DFT results

amorphous InGaZnO4, H atom (of a hydroxyl; nearest O at 0.984 and 1.71 Å; its O has Ga at 1.96 Å (which has 4 O), Zn at 2.16 Å (4 O), Ga at 2.17 Å (5 O)) at interstitial H (charge -1; as a hydroxyl; nearest metals Zn at 2.3 Å, Ga at 2.3 Å, Ga at 2.5 Å, Ga at 2.6 Å and Zn at 2.9 Å); r2SCAN meta-GGA (remark: such values missed their lab check, which had only other elements; a learned potential made the glass; it may ionize in a larger cell; metals trap two of the electrons, and in HSE06 such forms are almost never as stable as charge +1); quadrupolar coupling C_Q(²H) 0.234 MHz; asymmetry parameter of the nuclear quadrupole interaction 0.02